DFT results

Within r²SCAN, CsScO2 (space group I-42d) is found to have a formation energy of -2.92 eV/atom.
CsMo(AsO4)2 (space group P-1) was studied in r2SCAN+U, where its magnetisation μ_0M equals 0.056 T.